First-principles data

Task: estimate the transition-state theory on r2SCAN+rVV10 result for bis(tert-butylimido)bis(dimethylamido)molybdenum adsorbed on a full inhibitor layer of trimethoxy(propyl)silane (bound by Si(nPr)(OMe)3 + H* → SiC5H13O2* + CH4O; 2.8 per nm²), less one molecule per cell, on amorphous SiO₂ with 4.1 OH per 100 Å² of surface (surface cell area 1.45 nm²) (remark: not checked against measurements; one patch of a glass that a learned potential made; the slab has a lower form; with estimated vibrations).
Answer: Arrhenius activation energy of molecular desorption (250 °C) 0.87 eV, log10 of the prefactor of molecular desorption in s⁻¹ (250 °C) 19.7, log10 of the rate constant of molecular desorption in s⁻¹ (150 °C) 9.4, log10 of the rate constant of molecular desorption in s⁻¹ (250 °C) 11.4 and log10 of the rate constant of molecular desorption in s⁻¹ (350 °C) 12.7